DFT results

CaAgSb (P63/mmc) by r2SCAN+rVV10 → abs. cross section per particle volume (small sphere in water, 400–700 nm) 9.4 μm²/μm³, abs. cross section per particle volume (small sphere in water, 700–1350 nm) 0.86 μm²/μm³
Ti₆Sb₂N (P3̄m1, #164) by r2SCAN → abs. cross section per particle volume (small sphere in water, 400–700 nm) 17 μm²/μm³, abs. cross section per particle volume (small sphere in water, 700–1350 nm) 4.9 μm²/μm³